Simulation summary

r2SCAN+SOC gives Nb6PdV(100) in I4/mmm, tetragonal (11.4 Å thin film) an electronic DOS in a window of about ±0.2 eV centered on the Fermi energy of 1.032 states/eV per atom.

DFT (PBEsol) predicts that a (11-20)-oriented film of KS2Yb (thickness ≈ 8 Å, Rb substituted for the outermost K) (remark: 4f levels left out) has an electronic DOS in a window of about ±0.2 eV centered on the Fermi energy of 3.119 states/eV per atom.

HSEsol+SOC predicts that GePt2Si2(010) in P21/m, monoclinic (7.2 Å thin film) has an electronic DOS in a window of about ±0.2 eV centered on the Fermi energy of 0.392 states/eV per atom.

BEEF-vdW gives the (111) surface of MgGa3 in Pm-3m (9.5 Å film) (remark: doubtful: the k-mesh, or the interpolation on it, may be too coarse) an electronic DOS in a window of about ±0.2 eV centered on the Fermi energy of 0.394 states/eV per atom.

DFT (PBEsol) gives AgPd3(111) in Pm-3m, cubic (11.3 Å thin film) (remark: doubtful) an electronic DOS in a window of about ±0.2 eV centered on the Fermi energy of 1.151 states/eV per atom.

mBEEF gives CoMoNi2 in I4/mmm, tetragonal an electronic DOS in a window of about ±0.2 eV centered on the Fermi energy of 1.014 states/eV per atom and an average electron speed at the Fermi level of 2.449 10⁵ m/s.

DFT (r2SCAN) gives Heusler AlPd2Ti(110) in Fm-3m, cubic (19.7 Å thin film) an electronic DOS in a window of about ±0.2 eV centered on the Fermi energy of 0.696 states/eV per atom.

hybrid DFT (HSE06) predicts that Ca2Rh2Sb in C2/c, monoclinic has an electronic DOS in a window of about ±0.2 eV centered on the Fermi energy of 0.199 states/eV per atom.

r2SCAN+D3(BJ)+SOC predicts that GeHf(100) in Cmcm, orthorhombic (9.3 Å thin film) (remark: doubtful) has an electronic DOS in a window of about ±0.2 eV centered on the Fermi energy of 0.599 states/eV per atom.

PBEsol+SOC predicts that Au2Cu3(0001) in R-3m, rhombohedral (7.1 Å thin film) (remark: doubtful) has an electronic DOS in a window of about ±0.2 eV centered on the Fermi energy of 0.246 states/eV per atom.

DFT (PBEsol) gives Bi2GaIn(110) in C2/m, monoclinic (8.5 Å thin film) (remark: doubtful) an electronic DOS in a window of about ±0.2 eV centered on the Fermi energy of 0.500 states/eV per atom.

vdW-DF-cx gives Al5Rh4Ru(101) in P4/mmm, tetragonal (11.7 Å thin film) an electronic DOS in a window of about ±0.2 eV centered on the Fermi energy of 0.432 states/eV per atom.